DFT results

Within DFT (PBEsol), the (110) RhPtNiGa surface (F-43m) (film thickness 4.2 Å) is found to have a density of states within about 0.2 eV of the Fermi level of 1.351 states/eV per atom, a spin polarisation near the Fermi level of -48.44 % and a largest spin moment on one atom of 0.677 μB. the (110) Mg4ZrZn5 surface (P4/mmm) (film thickness 4.5 Å) was studied in WC (remark: doubtful), where its density of states within about 0.2 eV of the Fermi level equals 0.534 states/eV per atom. the (10-11) RuPt surface (R-3m) (film thickness 4.7 Å) was studied in r2SCAN meta-GGA, where its density of states within about 0.2 eV of the Fermi level equals 1.201 states/eV per atom. The (001) surface of CaIn3Bi2 (C2/c) (13.2 Å film) was studied in r²SCAN+SOC, where its density of states within about 0.2 eV of the Fermi level equals 0.356 states/eV per atom. Within r2SCAN meta-GGA, Ta2RuPt (C2/m) is found to have a density of states within about 0.2 eV of the Fermi level of 0.718 states/eV per atom. the (010) orthorhombic MnNiGe surface (film thickness 7.3 Å) was studied in HSE06 hybrid DFT (remark: doubtful), where its density of states within about 0.2 eV of the Fermi level equals 0.363 states/eV per atom. Within r2SCAN meta-GGA, the (001) Cs4CaF5 surface (I4/m) (film thickness 9.0 Å) is found to have a density of states within about 0.2 eV of the Fermi level of 0.289 states/eV per atom. the (11-20) Pt3Pd2Zn4 surface (P-3m1) (film thickness 6.4 Å) was studied in OFR2, where its density of states within about 0.2 eV of the Fermi level equals 0.361 states/eV per atom.